Relaxed structures from a DFT study of a Ga vacancy near the interface of Al2O3 on In0.5Ga0.5As(110)

They can include metastable forms and reference structures, such as a clean host or a free molecule. Learned potentials proposed many of the starting structures, and made any amorphous part.

A periodic cell (Al60As54Ga29H4In24O90, net moment 1 μB), relaxed in r2SCAN:
261
Lattice="11.849 0 0 0 12.4576 0 0.4713 -0.3127 30.4117" pbc="T T T"
As 1.689 4.082 0.163
As 1.673 8.189 0.191
As 7.387 8.239 0.208
As 1.67 12.392 0.318
As 7.836 4.121 0.447
Ga 3.137 6.144 0.503
Ga 9.094 1.885 0.672
Ga 8.921 6.433 0.695
Ga 8.959 10.017 0.75
Ga 2.773 10.256 0.833
As 7.75 12.261 0.835
Ga 2.796 2.05 0.893
H 8.564 12.276 2.113
In 0.27 4.077 2.384
In 0.318 8.17 2.447
In 6.158 4.114 2.539
In 6.102 8.159 2.505
In 0.213 12.314 2.513
As 10.522 1.984 2.649
As 4.475 6.112 2.602
As 10.481 6.149 2.576
As 4.447 10.206 2.624
As 10.49 10.196 2.647
As 4.495 2.065 2.66
In 5.886 12.346 2.762
As 1.739 4.049 4.612
As 1.786 8.149 4.632
As 7.695 8.163 4.613
As 1.778 12.335 4.644
Ga 9.054 1.946 4.685
Ga 3.113 1.988 4.742
As 7.713 4.034 4.658
Ga 3.172 6.086 4.685
Ga 9.101 6.106 4.673
Ga 3.114 10.24 4.708
Ga 9.053 10.243 4.672
As 7.656 12.326 4.732
In 0.198 3.98 6.738
In 6.107 8.148 6.713
In 0.175 8.15 6.7
As 4.514 10.236 6.732
As 10.445 10.244 6.704
In 0.189 12.334 6.728
As 4.508 1.942 6.806
As 10.415 1.929 6.757
In 6.12 4.014 6.767
As 4.502 6.073 6.757
As 10.439 6.066 6.765
In 6.099 12.322 6.863
Ga 9.072 10.278 8.747
As 1.802 3.925 8.847
Ga 3.107 6.038 8.805
Ga 9.041 6.097 8.828
As 1.767 8.146 8.789
As 7.701 8.178 8.792
Ga 3.146 10.225 8.785
As 1.775 12.3 8.825
Ga 9.072 1.923 8.86
As 7.7 4.002 8.866
As 7.691 12.321 8.938
Ga 3.241 1.849 8.95
As 4.488 5.989 10.847
In 6.029 8.086 10.826
As 4.567 10.253 10.791
As 10.373 10.271 10.826
In 11.967 -0.088 10.873
In 11.991 3.982 10.893
As 10.43 6.099 10.896
In 11.998 8.206 10.857
As 10.331 1.96 10.987
In 6.098 3.898 10.959
As 4.708 1.681 11.062
In 6.543 11.993 11.355
Ga 8.628 10.373 12.608
Ga 3.206 10.295 12.816
As 1.776 -0.118 12.923
As 1.799 4.03 12.939
Ga 3.106 6.134 12.873
As 7.608 8.119 12.916
As 1.774 8.246 12.905
Ga 3.185 1.95 13.012
Ga 9.088 6.147 12.977
As 7.614 4.131 13.153
As 8.641 1.885 13.354
As 10.07 10.37 14.677
In 11.789 -0.123 14.789
As 4.714 10.55 14.763
In 11.901 8.476 14.886
As 10.433 2.097 15.048
In 12.057 4.169 15.002
As 10.469 6.25 15.032
As 4.35 6.257 14.994
In 6.009 8.287 14.999
In 6.409 0.234 15.115
As 4.447 2.058 15.176
In 5.943 4.181 15.239
Ga 3.14 10.522 16.644
Ga 2.563 6.569 16.661
As 1.564 -0.001 16.871
Ga 8.895 10.271 16.852
Ga 2.769 2.108 17.011
As 7.914 3.835 17.035
Ga 9.01 6.032 17.014
As 7.559 8.073 17.146
As 1.456 8.706 17.054
As 7.78 -0.016 17.34
As 1.471 4.348 17.304
Ga 9.623 1.732 17.396
H 4.08 10.687 17.912
O 10.296 10.028 18.241
O 3.503 6.685 18.322
H 7.229 4.034 18.38
O 10.839 2.863 18.479
O 3.365 1.486 18.88
O 9.956 5.576 18.874
O 10.445 0.538 19.006
O 4.932 4.101 19.109
Al 11.338 4.489 19.113
Al 10.947 11.38 19.165
Al 2.075 0.172 19.253
Al 3.73 5.311 19.374
O 5.117 9.06 19.531
Al 3.822 7.876 19.57
Al 7.007 8.472 19.582
O 8.014 9.908 19.648
Al 9.709 9.136 19.683
O 0.752 11.222 19.699
O 8.734 7.697 19.873
Al 11.167 1.864 19.977
Al 3.993 2.712 19.976
O 6.244 11.605 20.032
O 2.733 4.102 20.226
O 3.161 11.303 20.211
O 1.09 1.382 20.27
Al 8.967 6.063 20.256
O 2.256 8.391 20.337
Al 4.825 10.651 20.277
O 5.911 2.326 20.368
Al 6.21 4.047 20.35
O 0.676 5.728 20.403
O 7.311 5.424 20.529
O 4.481 6.52 20.5
Al 1.84 10.136 20.5
O 11.261 8.576 20.629
Al 6.292 0.709 20.738
O 10.039 10.777 20.726
Al 8.066 11.218 20.748
O 10.939 3.639 20.762
Al 0.754 7.423 20.892
O 8.027 0.55 21.08
O 6.645 7.977 21.353
Al 1.62 4.628 21.492
Al 5.901 6.341 21.58
O 10.647 1.202 21.674
O 3.535 2.167 21.665
Al 1.848 1.799 21.796
O 5.406 4.512 21.886
O 9.79 5.957 21.878
Al 11.143 9.976 21.946
O 5.234 0.441 22.065
O 1.154 9.995 22.126
O 4.949 10.219 22.061
Al 8.988 1.42 22.221
Al 10.179 4.225 22.253
O 7.732 10.501 22.374
O 1.123 3.209 22.53
Al 6.417 9.278 22.518
O 8.723 3.154 22.604
O 2.588 5.459 22.707
O 0.537 7.104 22.702
Al 11.451 0.435 23.047
O 1.399 0.509 22.954
Al 4.806 1.994 22.992
Al 10.597 7.172 23.005
O 5.172 6.605 23.156
O 10.386 8.9 23.151
Al 4.734 11.626 23.212
Al 4.291 5.042 23.316
O 11.002 11.258 23.277
O 8.91 0.448 23.7
O 11.11 4.408 23.726
Al 1.938 9.683 23.687
O 2.866 8.199 23.801
O 6.429 1.977 23.891
Al 1.936 6.64 23.911
Al 7.931 11.393 23.938
O 4.254 3.436 24.041
O 4.068 0.748 24.144
Al 7.577 3.309 24.111
O 3.188 10.906 24.114
O 6.108 8.755 24.154
O 6.23 11.694 24.172
Al 0.447 3.007 24.304
O 11.159 1.57 24.359
Al 4.501 7.666 24.385
Al 2.327 0.576 24.482
O 6.924 4.772 24.648
O 10.111 6.741 24.632
Al 10.691 10.049 24.578
O 3.569 6.046 24.896
O 0.672 9.693 24.887
O 8.838 10.278 24.943
O 2.043 2.248 24.961
Al 9.484 1.28 25.225
Al 5.978 0.663 25.275
O 8.803 2.923 25.347
Al 11.216 5.354 25.27
O 0.887 6.415 25.391
Al 3.677 2.804 25.578
O 12.072 3.854 25.861
Al 6.533 8.531 25.875
O 2.039 -0.195 26.032
O 7.702 0.465 25.954
Al 3.311 11.032 25.954
O 7.507 7.035 26.061
O 4.799 8.198 26.104
Al 9.256 7.052 26.166
O 4.999 1.817 26.333
Al 6.84 5.328 26.281
O 4.916 11.488 26.294
O 10.753 10.33 26.351
Al 3.761 5.626 26.627
O 2.975 4.003 26.734
O 10.18 5.663 26.766
O 2.503 9.718 26.805
Al 0.634 9.957 26.753
Al 8.967 10.112 26.777
O 10.074 1.415 26.873
O 7.117 9.837 26.906
Al 8.97 3.063 27.149
O 5.355 5.458 27.055
Al 1.167 6.83 27.146
Al 1.307 3.677 27.257
O 9.434 8.388 27.294
O 2.886 6.975 27.425
O 7.719 4.325 27.484
Al 3.721 8.578 27.506
O 12.134 8.291 27.578
Al 7.91 0.348 27.723
Al 5.74 10.751 27.682
Al 1.747 0.326 27.811
O 0.929 1.98 27.811
O 0.732 5.279 27.952
O 0.483 11.465 27.95
O 9.065 11.472 27.979
Al 4.948 1.234 28.086
O 3.38 0.573 28.237
Al 11.071 1.857 28.238
O 6.267 -0.107 28.291
O 8.029 2 28.263
O 10.394 3.511 28.303
Al 10.844 5.215 28.354
O 4.723 9.596 28.467
Al 10.654 8.26 28.628
Al 10.715 11.483 28.794
Al 6.952 3.331 28.867
O 5.424 2.591 29.026
O 10.516 6.611 29.355
O 10.697 0.71 29.503
O 10.585 9.817 29.495
H 4.681 5.833 29.768

A periodic cell (Al60As54Ga29H4In24O90, net moment 1 μB), relaxed in r2SCAN:
261
Lattice="11.849 0 0 0 12.4576 0 0.4713 -0.3127 30.4117" pbc="T T T"
As 1.653 4.13 0.145
As 1.621 8.231 0.185
As 7.355 8.264 0.184
As 1.631 12.445 0.312
As 7.801 4.145 0.458
Ga 3.094 6.194 0.492
Ga 9.061 1.905 0.651
Ga 8.887 6.454 0.674
Ga 8.933 10.031 0.733
Ga 2.726 10.299 0.811
As 7.72 12.282 0.797
Ga 2.765 2.103 0.869
H 8.528 12.298 2.079
In 0.224 4.133 2.359
In 0.271 8.215 2.441
In 6.055 8.213 2.474
In 0.168 12.365 2.502
As 10.481 2.037 2.625
As 4.454 2.12 2.636
In 6.116 4.169 2.551
As 4.431 6.167 2.592
As 10.43 6.197 2.57
As 10.448 10.244 2.643
As 4.395 10.257 2.603
In 5.838 12.396 2.697
Ga 8.994 2.028 4.637
As 1.689 4.121 4.585
As 1.735 8.21 4.626
As 7.637 8.238 4.589
As 1.727 12.405 4.633
Ga 3.067 2.063 4.71
As 7.644 4.106 4.698
Ga 3.129 6.149 4.675
Ga 9.03 6.176 4.652
Ga 3.059 10.305 4.688
Ga 8.997 10.314 4.658
As 7.604 12.401 4.662
In 0.122 -0.041 6.71
As 10.356 2.026 6.697
In 0.115 4.098 6.686
As 10.351 6.159 6.746
In 0.107 8.229 6.683
In 6.052 8.222 6.688
As 4.464 10.31 6.706
As 10.378 10.329 6.706
In 6.033 -0.049 6.763
As 4.448 2.039 6.773
As 4.457 6.145 6.752
In 6.082 4.096 6.861
Ga 8.97 2.06 8.749
As 1.731 8.224 8.746
Ga 3.079 10.314 8.747
As 1.747 -0.044 8.773
As 7.638 -0.04 8.817
As 1.676 4.094 8.807
Ga 3.108 6.138 8.825
Ga 8.957 6.151 8.811
As 7.646 8.253 8.775
Ga 8.993 10.343 8.752
Ga 3.096 2.059 8.856
As 7.583 4.098 9.053
As 10.388 1.937 10.771
As 4.52 6.043 10.849
In 6.005 8.183 10.818
In 11.998 8.27 10.827
As 4.462 10.301 10.778
As 10.361 10.318 10.802
In 5.985 -0.037 10.858
As 4.473 2.078 10.931
As 10.389 6.152 10.866
In 0.18 12.337 10.865
In 11.982 4.046 10.953
In 6.255 4.008 11.496
As 8.767 2.161 12.596
Ga 3.106 6.227 12.844
Ga 3.15 10.35 12.849
Ga 8.974 10.405 12.834
As 7.611 0.012 12.922
As 1.745 8.294 12.887
As 7.563 8.345 12.949
As 1.742 -0.072 12.956
Ga 3.13 1.989 13.012
As 1.779 4.097 12.979
Ga 9.289 6.659 12.969
In 6.147 4.196 14.492
As 4.64 10.483 14.805
In 11.824 -0.027 14.891
As 4.37 6.165 14.93
As 10.276 10.33 14.87
As 10.316 2.052 15.019
In 12.026 4.001 15.046
As 10.496 6.184 15.014
In 11.989 8.391 14.955
As 4.522 2.141 15.095
In 5.939 8.242 15.057
In 6.271 0.131 15.283
As 7.771 3.895 16.659
Ga 2.636 6.47 16.665
Ga 3.121 10.399 16.7
As 1.673 -0.039 16.89
Ga 8.883 6.033 16.883
Ga 8.89 10.282 16.914
Ga 2.86 2.086 16.986
As 7.545 8.109 17.148
As 1.486 8.562 17.131
As 1.498 4.293 17.317
As 7.796 -0.008 17.441
Ga 9.769 1.582 17.384
H 6.599 4.304 17.537
H 4.097 10.533 17.942
O 3.593 6.626 18.321
O 10.32 9.974 18.27
O 10.823 2.806 18.5
O 9.94 5.495 18.842
O 3.425 1.452 18.894
O 10.53 0.473 19
Al 11.324 4.434 19.094
O 4.988 4.053 19.152
Al 10.992 11.31 19.194
Al 2.128 0.144 19.264
Al 3.784 5.266 19.394
Al 3.855 7.829 19.577
Al 7.035 8.426 19.605
O 5.154 9.009 19.572
Al 9.733 9.079 19.705
O 8.048 9.853 19.687
O 0.804 11.17 19.697
O 8.752 7.639 19.854
Al 11.203 1.82 19.991
Al 4.03 2.672 19.999
O 6.274 11.546 20.076
O 2.775 4.067 20.24
Al 8.991 6.003 20.227
O 3.204 11.269 20.238
O 1.129 1.343 20.283
Al 4.856 10.598 20.319
O 5.953 2.285 20.42
Al 6.239 4 20.411
O 0.712 5.699 20.414
O 2.293 8.355 20.351
O 7.338 5.366 20.513
O 4.507 6.481 20.528
Al 1.885 10.101 20.524
O 11.279 8.532 20.655
O 10.075 10.742 20.748
Al 6.32 0.659 20.761
O 10.977 3.6 20.769
Al 8.095 11.179 20.765
Al 0.784 7.387 20.902
O 8.055 0.508 21.104
O 6.691 7.93 21.384
Al 1.649 4.598 21.496
Al 5.927 6.308 21.606
O 10.672 1.163 21.681
O 3.563 2.134 21.686
Al 1.876 1.767 21.812
O 5.448 4.486 21.933
O 9.812 5.922 21.867
Al 11.169 9.94 21.966
O 5.252 0.399 22.086
O 1.18 9.962 22.143
O 4.973 10.17 22.099
Al 9.014 1.391 22.234
Al 10.208 4.196 22.25
O 7.758 10.465 22.395
O 1.15 3.179 22.54
Al 6.45 9.237 22.543
O 8.747 3.125 22.611
O 2.611 5.426 22.724
O 0.558 7.076 22.714
O 1.422 0.48 22.972
Al 4.829 1.96 23.009
Al 10.614 7.139 23.001
Al 11.475 0.405 23.063
O 5.187 6.583 23.176
O 10.407 8.869 23.169
Al 4.758 11.588 23.238
Al 4.312 5.017 23.346
O 11.026 11.228 23.295
O 8.933 0.422 23.717
O 11.133 4.38 23.729
Al 1.957 9.655 23.708
O 2.883 8.171 23.823
O 6.452 1.952 23.904
Al 1.952 6.611 23.918
Al 7.952 11.366 23.95
Al 7.597 3.288 24.117
O 4.274 3.405 24.06
O 3.205 10.879 24.137
O 4.092 0.719 24.167
O 6.131 8.725 24.18
O 6.254 11.667 24.197
Al 0.469 2.983 24.312
O 11.179 1.546 24.369
Al 4.519 7.642 24.406
Al 2.349 0.551 24.501
O 10.12 6.706 24.629
Al 10.708 10.021 24.594
O 6.935 4.747 24.658
O 3.589 6.019 24.916
O 0.689 9.667 24.906
O 2.062 2.223 24.977
O 8.854 10.251 24.958
Al 9.503 1.263 25.236
Al 5.999 0.645 25.286
Al 11.229 5.328 25.273
O 8.822 2.906 25.356
O 0.9 6.391 25.397
Al 3.693 2.781 25.596
O 12.087 3.831 25.871
Al 6.549 8.506 25.899
O 7.719 0.454 25.971
Al 3.325 11.011 25.976
O 2.053 -0.217 26.051
O 7.52 7.009 26.076
O 4.814 8.175 26.127
Al 9.27 7.028 26.164
Al 6.852 5.306 26.29
O 4.93 11.461 26.315
O 5.018 1.795 26.35
O 10.768 10.314 26.366
Al 3.776 5.604 26.648
O 2.989 3.981 26.752
O 10.192 5.641 26.77
O 2.515 9.697 26.826
Al 0.648 9.94 26.767
Al 8.98 10.093 26.788
O 10.088 1.405 26.886
O 7.131 9.814 26.928
O 5.37 5.431 27.076
Al 1.178 6.813 27.147
Al 8.982 3.043 27.16
Al 1.318 3.662 27.271
O 9.448 8.366 27.294
O 2.896 6.955 27.44
O 7.731 4.304 27.491
Al 3.733 8.557 27.524
O 12.144 8.271 27.585
Al 7.921 0.333 27.738
Al 5.754 10.728 27.702
Al 1.758 0.308 27.833
O 0.944 1.964 27.827
O 0.737 5.268 27.957
O 0.495 11.446 27.965
O 9.076 11.458 27.985
Al 4.962 1.209 28.098
O 6.281 -0.128 28.308
O 3.395 0.548 28.251
Al 11.085 1.845 28.251
O 8.039 1.985 28.282
O 10.402 3.496 28.323
Al 10.851 5.201 28.361
O 4.732 9.576 28.49
Al 10.663 8.246 28.631
Al 10.723 11.472 28.797
Al 6.951 3.319 28.869
O 5.427 2.571 29.04
O 10.507 6.598 29.361
O 10.697 0.699 29.511
O 10.584 9.804 29.5
H 4.642 5.892 29.762

A periodic cell (Al60As54Ga29H4In24O90, charge +1), relaxed in r2SCAN:
261
Lattice="11.849 0 0 0 12.4576 0 0.4713 -0.3127 30.4117" pbc="T T T"
As 1.681 4.098 0.17
As 1.671 8.205 0.193
As 7.377 8.248 0.206
As 1.666 12.41 0.322
As 7.833 4.127 0.444
Ga 3.13 6.158 0.504
Ga 9.088 1.89 0.678
Ga 8.913 6.442 0.686
Ga 8.953 10.021 0.748
Ga 2.768 10.273 0.833
As 7.745 12.268 0.84
Ga 2.792 2.068 0.893
H 8.561 12.277 2.118
In 0.258 4.09 2.383
In 0.311 8.186 2.44
In 6.155 4.128 2.527
In 6.093 8.175 2.499
In 0.206 12.33 2.511
As 4.472 6.125 2.603
As 10.474 6.165 2.572
As 4.444 10.225 2.629
As 10.484 10.211 2.647
As 10.514 1.997 2.666
As 4.491 2.083 2.663
In 5.881 12.366 2.758
As 1.733 4.067 4.612
As 7.712 4.055 4.649
As 1.785 8.171 4.625
As 7.686 8.185 4.611
As 1.771 12.356 4.647
Ga 3.105 2.007 4.736
Ga 9.044 1.965 4.702
Ga 3.165 6.106 4.678
Ga 9.095 6.13 4.66
Ga 3.109 10.263 4.706
Ga 9.046 10.262 4.667
As 7.651 12.345 4.737
In 0.192 4.006 6.731
In 6.106 4.039 6.735
In 0.175 8.178 6.684
In 6.099 8.177 6.705
As 4.505 10.265 6.74
As 10.442 10.268 6.7
In 0.183 12.355 6.723
As 4.499 1.965 6.806
As 10.411 1.952 6.797
As 4.496 6.101 6.752
As 10.442 6.093 6.752
In 6.092 12.349 6.858
Ga 9.078 10.303 8.74
As 1.8 3.949 8.844
As 7.69 4.043 8.836
Ga 3.104 6.069 8.791
Ga 9.048 6.13 8.801
As 1.766 8.179 8.777
As 7.707 8.207 8.781
Ga 3.138 10.259 8.788
As 1.754 12.337 8.837
Ga 3.238 1.873 8.945
Ga 9.011 1.954 8.863
As 7.68 12.336 8.951
As 4.498 6.022 10.825
In 6.043 8.113 10.811
In 12.009 8.242 10.842
As 4.576 10.276 10.789
As 10.353 10.291 10.84
In 11.975 -0.108 10.908
In 6.084 3.926 10.906
In 0.198 4.088 10.915
As 10.433 6.148 10.878
As 4.721 1.697 11.049
As 10.383 2.036 11.003
In 6.546 12.017 11.366
Ga 8.613 10.414 12.631
Ga 3.182 10.275 12.779
As 1.79 -0.13 12.938
As 1.853 4.041 12.945
Ga 3.156 6.139 12.864
As 7.613 8.149 12.909
As 1.781 8.224 12.895
Ga 3.194 1.931 12.982
As 7.694 4.145 13.031
Ga 9.104 6.196 12.956
As 8.894 1.968 13.055
As 10.089 10.367 14.673
In 11.817 -0.144 14.813
As 4.596 10.358 14.809
As 10.531 2.123 14.942
In 11.896 8.453 14.861
In 0.272 4.199 15.002
As 4.407 6.165 14.984
As 10.474 6.234 15.016
In 6.052 8.193 15.013
In 6.04 4.087 15.148
As 4.441 2.036 15.169
In 6.052 -0.02 15.492
Ga 2.611 6.514 16.658
Ga 3.031 10.396 16.693
Ga 8.935 10.249 16.85
As 1.578 -0.031 16.883
Ga 2.767 2.09 17.029
As 7.951 3.861 16.999
Ga 9.052 6.056 17.028
As 1.38 8.576 17.07
As 7.58 8.076 17.159
As 7.862 -0.008 17.327
Ga 9.616 1.848 17.297
As 1.501 4.317 17.315
H 4.009 10.566 17.925
O 10.31 10.025 18.245
H 7.201 3.977 18.309
O 3.543 6.681 18.316
O 10.846 2.864 18.438
O 3.371 1.478 18.879
O 9.968 5.581 18.858
O 10.426 0.53 18.998
O 4.963 4.09 19.118
Al 11.344 4.486 19.12
Al 10.948 11.383 19.178
Al 2.075 0.161 19.27
Al 3.768 5.309 19.377
O 5.135 9.058 19.544
Al 3.838 7.874 19.575
Al 7.017 8.473 19.602
O 8.025 9.907 19.649
Al 9.72 9.132 19.691
O 0.76 11.212 19.698
O 8.741 7.692 19.867
Al 11.145 1.851 19.959
Al 4.002 2.705 19.982
O 6.244 11.601 20.029
O 2.755 4.108 20.217
O 3.168 11.293 20.215
O 1.081 1.382 20.259
Al 8.975 6.058 20.254
O 2.261 8.382 20.326
Al 4.833 10.644 20.307
O 5.911 2.314 20.391
Al 6.22 4.034 20.385
O 0.671 5.704 20.394
O 7.325 5.409 20.518
O 4.5 6.52 20.503
Al 1.846 10.127 20.512
O 11.269 8.568 20.627
O 10.897 3.62 20.735
O 10.048 10.768 20.732
Al 6.289 0.694 20.761
Al 8.076 11.212 20.758
Al 0.755 7.407 20.886
O 8.024 0.542 21.091
O 6.664 7.97 21.367
Al 1.644 4.627 21.492
Al 5.911 6.34 21.594
O 10.642 1.197 21.672
O 3.525 2.162 21.664
Al 1.835 1.796 21.792
O 5.422 4.517 21.904
O 9.797 5.949 21.87
Al 11.149 9.966 21.955
O 5.209 0.421 22.067
O 1.159 9.984 22.133
O 4.953 10.203 22.076
Al 8.985 1.417 22.228
Al 10.173 4.213 22.248
O 7.735 10.496 22.38
O 1.111 3.214 22.512
Al 6.426 9.27 22.536
O 8.713 3.15 22.606
O 2.603 5.457 22.708
O 0.541 7.087 22.693
Al 11.441 0.43 23.05
O 1.39 0.508 22.951
Al 4.793 1.979 22.999
Al 10.601 7.161 23.007
O 5.173 6.611 23.162
O 10.391 8.89 23.153
Al 4.726 11.612 23.228
Al 4.305 5.042 23.339
O 11.003 11.25 23.281
O 8.912 0.443 23.705
O 11.104 4.402 23.721
Al 1.937 9.674 23.7
O 2.865 8.191 23.808
O 6.421 1.964 23.887
Al 1.939 6.631 23.912
Al 7.929 11.39 23.948
O 4.248 3.426 24.04
Al 7.562 3.301 24.116
O 3.186 10.895 24.123
O 4.058 0.74 24.152
O 6.111 8.751 24.168
O 6.227 11.687 24.175
Al 0.439 3.007 24.301
O 11.154 1.569 24.358
Al 4.501 7.666 24.395
Al 2.315 0.578 24.483
O 10.104 6.732 24.629
Al 10.688 10.042 24.584
O 6.894 4.76 24.654
O 3.575 6.039 24.903
O 0.667 9.684 24.894
O 8.836 10.27 24.947
O 2.035 2.251 24.955
Al 9.479 1.279 25.23
Al 5.969 0.65 25.286
O 8.793 2.92 25.349
Al 11.209 5.349 25.269
O 0.883 6.409 25.387
Al 3.672 2.801 25.58
O 12.063 3.851 25.859
Al 6.531 8.525 25.89
O 2.029 -0.194 26.032
O 7.698 0.458 25.957
Al 3.307 11.037 25.963
O 7.502 7.027 26.066
O 4.795 8.197 26.114
Al 9.251 7.048 26.166
O 4.995 1.816 26.338
Al 6.83 5.324 26.288
O 4.915 11.493 26.296
O 10.75 10.332 26.357
Al 3.758 5.623 26.638
O 2.969 3.999 26.735
O 10.177 5.661 26.767
O 2.498 9.722 26.811
Al 0.63 9.957 26.759
Al 8.963 10.111 26.783
O 10.069 1.417 26.878
O 7.113 9.836 26.915
O 5.35 5.457 27.073
Al 1.161 6.828 27.142
Al 8.964 3.061 27.153
Al 1.299 3.676 27.254
O 9.43 8.386 27.294
O 2.879 6.975 27.427
O 7.713 4.322 27.487
Al 3.714 8.579 27.512
O 12.13 8.289 27.581
Al 7.904 0.346 27.728
Al 5.736 10.751 27.688
Al 1.739 0.329 27.811
O 0.924 1.982 27.816
O 0.727 5.278 27.951
O 0.479 11.468 27.958
O 9.061 11.473 27.985
Al 4.941 1.231 28.091
O 3.373 0.566 28.237
Al 11.065 1.859 28.244
O 6.262 -0.108 28.297
O 8.021 1.998 28.267
O 10.386 3.511 28.309
Al 10.84 5.214 28.355
O 4.714 9.6 28.473
Al 10.649 8.26 28.628
Al 10.71 11.486 28.798
Al 6.942 3.329 28.866
O 5.415 2.588 29.036
O 10.509 6.611 29.359
O 10.69 0.714 29.513
O 10.579 9.817 29.499
H 4.678 5.844 29.775
